[GGA-PBEsol] Mg3 cluster adsorbed on clean ZrN(100), putative global minimum, unreacted with the surface (remark: the same calculation in r2SCAN+rVV10 missed its lab check): average adatom–adatom binding energy per atom of the cluster, isolated-adatom reference (positive = attractive) = 0.32 eV, single-atom removal energy, referenced to an isolated adatom on the surface = 0.52 eV, formation energy per atom with respect to bulk metal = 0.33 eV, cohesive energy per atom of the adsorbed cluster, including its bonding to the surface, vs. free atoms (positive = bound) = 1.39 eV
[r²SCAN molecular dynamics] initially clean Si(100)-p(2×2) (asymmetric dimers) with 8.5 Cl/nm² added, recoil ejection of Cl from the surface, kick along the outward normal to the Cl atom, which has 1 Cl-Si bond to the surface and is outermost, 1.18 nm² cell at 0 K, one trajectory after a recoil of 4.509 eV, the departing fragment being the kicked atoms with any ligands that hung on them, less any that have broken away (remark: may be off, as the trajectory didn't conserve energy well): KE_⊥ of the departing fragment at 10.49 fs = 3.80 eV, KE_⊥ of the departing fragment at 23.27 fs = 2.48 eV, KE_⊥ of the departing fragment at 39.39 fs = 1.16 eV, KE_⊥ of the departing fragment at 105.2 fs = 0.32 eV, KE_⊥ of the departing fragment at 176.65 fs = 0.53 eV, KE_⊥ of the departing fragment at 243.97 fs = 0.13 eV
[HSE06 on r²SCAN+rVV10 geometries] silicon substituted on the hafnium site at the 180° domain wall on (010) in ferroelectric Pca2_1 HfO₂, tetragonal pattern preserved, polar layers aligned, ε = -2% biaxial ⊥ polar axis, q = 0, site (0, 0, 0) in the non-polar parent cell, 52 Å² of wall per defect, O kept within its cation tetrahedron during wall motion (remark: not checked against measurements; the wall slides freely from some places; a well on the path isn't counted): maximum cumulative energy rise as the domain wall passes the defect, easier direction = 0.878 eV, E_a for domain-wall motion past the defect (overall, hard direction) = 0.879 eV
[harmonic transition-state theory on rev-vdW-DF2] the reaction Si3H8* → SiH3SiH2SiH2* + H* on Si-terminated tetragonal WSi2(112) precovered with 4.0 N(CH3)2 per nm², 1.24 nm² cell (remark: this method missed its lab check on clean surfaces' barriers): log10 k_fwd (s⁻¹) at 200 °C = 4.3, log10 k_fwd (s⁻¹) at 300 °C = 5.5, log10 k_fwd (s⁻¹) at 400 °C = 6.4, log10 of the reverse rate constant in s⁻¹ at 300 °C, per site at unit coverages = 1.7, log₁₀ of the reaction probability per gas-surface collision at 300 °C, without blocking by the layer = -7.7
[GGA-PBEsol] a-InGaZnO₄ surface at a coverage of 6.9 OH/nm², band of the antisymmetric Zn-O stretch of O bonded to Al and two Zn (one mode per cell) at the reacting site after the step O-AlCl2* + H2O → O-AlCl(OH)* + HCl (earlier: AlCl3 monomer binds at O-H and loses Cl as HCl), slab model with a cell area of 1.2 nm² (remark: such values missed their lab check in r2SCAN+rVV10; one small patch, and a learned potential made the glass; the product may have lower forms): harmonic wavenumber = 471 cm^-1
[r²SCAN+rVV10] OH-terminated α-Al₂O₃(0001) with 15.3 bridging OH nm⁻², loss peak (mostly the O-H stretch of weakly hydrogen-bonded OH bonded to two Al) in the infrared difference spectrum (after less before, reacting groups only, field normal to the surface, 20 cm-1 line width) of the step O-SiMe3* + Al2Me6 → O-Al2Me5* + SiMe4 (earlier: SiMe3(NMe2) binds at O-H and loses NMe2 as HNMe2), slab model with a cell area of 1.4 nm² (remark: such values missed their lab check in r2SCAN+rVV10; the product may have lower forms): harmonic wavenumber = 3889 cm^-1
[harmonic transition-state theory on rev-vdW-DF2] reaction Cu(hfac)2* + H* → Cu(hfac)* + Hhfac* on Al/Cu-terminated η2-CuAl(001) (axes b < c < a), Hhfac: hexafluoroacetylacetone (enol), hfac: hexafluoroacetylacetonate (remark: this method missed its lab check on barriers): log10 of the forward rate constant in s⁻¹ at 200 °C, per site at unit coverages = -2.7, log10 of the forward rate constant in s⁻¹ at 300 °C, per site at unit coverages = 0.2, log10 of the forward rate constant in s⁻¹ at 400 °C, per site at unit coverages = 2.2, log10 of the reverse rate constant in s⁻¹ at 300 °C, per site at unit coverages = -8.1
[optB88-vdW//rev-vdW-DF2] the reaction CH3CH2CH2* → CH3CH2CH* + H* on Al-terminated Ni2Al3(10-11) (remark: not checked against measurements): reaction energy relative to isolated adsorbed species, without coadsorbate interactions = -0.06 eV